Crystal	Space group	System	Method	Remark	Result
GaN(0001) after 3.8 HCl per nm² adsorb on a surface having three Ga–OH and one Ga–H2O per four top-layer Ga atoms	-	reaction HCl(g) → HCl(surface, split or whole), A = 1.05 nm² per surface cell	r2SCAN+rVV10	not checked against measurements; a rebuilt layer, which a real surface needn't reach; the polar slab has an unscreened field; the starting surface has a lower form	cumulative average reaction energy up to this coverage, starting from zero -1.67 eV; mean reaction energy between 1.9 nm⁻² and this coverage -1.48 eV
Cp adsorbed on Ir(100)	-	-	rev-vdW-DF2	this method missed its lab check	formation energy relative to CH4(g) and H2(g) 2.88 eV
diamond(100)-(2×1), with one H on each dimer atom, after replacing 4.0 H per nm² by Cl	-	removal of one surface atom as CCl(g), A = 1.01 nm² per surface cell	rev-vdW-DF2//r2SCAN+rVV10	not checked against measurements; an upper bound	E_removal (easiest site found, any ligands from the surface) 9.27 eV
O on C's site with added H near the interface of nitrided SiO2 on the polar faces of 4H-SiC	-	Si-face 4H-SiC(0001)/nitrided SiO2 interface 1, 6.8 Å on the 4H-SiC side	TASK	one site in one model; the passivant doesn't stay bonded at the defect; the same calculation in HSE06 missed its lab check	(+3/+1) charge transition level above the VBM of 4H-SiC 0.04 eV; (+1/0) charge transition level above the VBM of 4H-SiC 2.75 eV; (0/-1) charge transition level above the VBM of 4H-SiC 2.86 eV
H3PO4 attack on the Hf-O bond of the cluster Hf(OH)3-OTi(OH)3 representing doped or mixed HfO2, aqueous phase	-	microsolvated by 3 extra waters, 1 mol/L etchant, metal binds the entering ligand first	r2SCAN-D4/SMD//B3LYP-D4	this method missed its lab check; the metal has fewer neighbors than in many solids, so may react far more easily than its film; the metal may hold too few waters; ωB97M-V's barriers on metals are below measured ones; forms with a further bridge, which can be much lower, were left out	Gibbs free energy of activation ΔG‡ at 25 °C for the greatest climb from the reactants or any previously reached minimum 68.2 kJ mol⁻¹; lg(k/s⁻¹) per bond from Eyring theory at 25 °C and c(etchant) = 1 mol/L 0.8
vanadium nitride (VN)	P-6m2	Sc incorporated on the vanadium sublattice	r2SCAN	-	q_Bader(Sc) 1.64 e; atomic magnetic moment of scandium 0.13 μB; relaxation volume 5.6 Å3; minimum Sc-N distance 2.13 Å; minimum Sc-V distance 2.65 Å
elementary step Al(CH3)ClI* → Al(CH3)Cl* + I* on the Al/Cu-terminated η2-CuAl(001) surface, with cell axes ordered b < c < a	-	-	optB88-vdW//rev-vdW-DF2	the same calculation in rev-vdW-DF2 missed its lab check	activation barrier relative to the adsorbed reactant 0.41 eV; E_TS − E(gas-phase reactant) -1.80 eV
H2 adsorbate on NiAl(100), Al-terminated	-	-	rev-vdW-DF2	this method missed its lab check	energy of adsorption (negative = exothermic) -0.04 eV
rearranged model of free-OH-bearing amorphous SiO2 with HF adsorbed at an areal density of 0.7 nm⁻²	-	A = 1.45 nm² per surface cell	r2SCAN+rVV10	a rebuilt layer, which a real surface needn't reach; one patch of a glass that a learned potential made	number of back bonds broken in the simulation cell 6
bare GaAs(110)	-	surface As atom (bonded to Ga, and to N of the adsorbate; 0.1 Å above the adsorbate-free surface's top heavy atom) beside reacted NF3 (split into FN (on As and Ga) and 2 × F (on Ga)), coverage 0.74 per nm²	HSE06 ΔSCF on r2SCAN+rVV10 geometries	its lab check passed, but had no case like this; other products may be lower; less sure, as electrons probably drifted into a level that the hole pulls down	XPS chemical shift of As 3d5/2 from the substrate component 1.00 eV
β-gallium oxide	C2/m	Ni at an interstitial site, charge state +2, 2 unpaired electrons, free-carrier scattering neglected, defect concentration 1 × 10²⁰ cm⁻³	r2SCAN + T-matrix and Boltzmann transport	this method missed its lab check on dopants that give free carriers; the defect's scattering is probably a little low; leaves out scattering by the defect's spin or reorientation	⟨τ_ph-def⁻¹⟩ at 1.5 THz (IFC perturbation only) 3.9 ns⁻¹; ⟨τ_ph-def⁻¹⟩ at 2 THz (IFC perturbation only) 16 ns⁻¹; ⟨τ_ph-def⁻¹⟩ at 3 THz (IFC perturbation only) 130 ns⁻¹; ⟨τ_ph-def⁻¹⟩ at 4 THz (IFC perturbation only) 140 ns⁻¹; ⟨τ_ph-def⁻¹⟩ at 6 THz (IFC perturbation only) 150 ns⁻¹
a-InGaZnO4	-	O atom (bonded to 1 In, 1 Ga and 2 Zn; 3.10 Å from the defect) at an O vacancy holding one H (charge -1; as H on metal; the missing O was bonded to 2 In, 1 Ga and 1 Zn; nearest metals In at 1.8 Å, Zn at 1.9 Å, Ga at 2.3 Å, In at 2.6 Å and Zn at 3.0 Å)	r2SCAN	not checked against measurements; a learned potential made the glass; it may ionize in a larger cell; metals trap two of the electrons, and in HSE06 such forms are almost never as stable as charge +1; without the cell's charged background, about 0.2 eV higher per unit of positive charge; with the core hole its sign may differ	O 1s XPS binding energy shift (initial-state approximation) referenced to the mean of all O sites in the defect-free film 0.00 eV; initial-state ΔBE(O 1s) vs. the same atom without the defect -0.01 eV
HF-mediated splitting of the Sn–O bond in the SnF3-OSi(OH)3 cluster model of tin silicate in aqueous media	-	microsolvated by 3 extra waters, 1 mol/L etchant, metal binds the entering ligand first	r2SCAN-D4/SMD//B3LYP-D4	this method missed its lab check; the change with temperature is unreliable; the metal has fewer neighbors than in many solids, so may react far more easily than its film; the metal may hold too few waters; ωB97M-V's barriers on metals are below measured ones; forms with a further bridge, which can be much lower, were left out	lg(k/s⁻¹) per bond from Eyring theory at 80 °C and c(etchant) = 1 mol/L 4.6
α-Al2O3	R-3c	vanadium (V, which isn't a vacancy) on Al's site, charge +1, spin 1/2, about C1 symmetry, nucleus: Al with 6 O at 1.85 to 1.96 Å, 3.28 Å from the atom with the most spin	DD-PBE0 on HSE06 geometries	the sign means little, as η is near 1	quadrupole coupling constant C_Q(²⁷Al) -1.47 MHz
a-GaZnO (Ga:Zn = 1:1)	-	Ga atom (bonded to 4 O; 3.51 Å from the defect) at an O vacancy (charge +2; the missing O was bonded to 2 Ga and 1 Zn; nearest metals Ga at 2.0 Å, Ga at 2.4 Å, Zn at 2.7 Å, Ga at 3.5 Å and Ga at 3.7 Å)	r2SCAN	not checked against measurements; a learned potential made the glass; without the cell's charged background, about 0.2 eV higher per unit of positive charge; with the core hole its sign may differ	Ga 1s XPS binding energy shift (initial-state approximation) referenced to the mean of all Ga sites in the defect-free film 0.07 eV; initial-state ΔBE(Ga 1s) vs. the same atom without the defect 0.22 eV
B-Lu co-doped wurtzite AlN with 16.7% B and 16.7% Lu on the cation sites	-	cell relaxed to zero stress, single Al32B8Lu8N48 SQS, lowest-energy polarization inversion path found with no imposed uniformity, 48 f.u.	r2SCAN+rVV10	not checked against measurements	polarization reversal barrier 38.0 meV per formula unit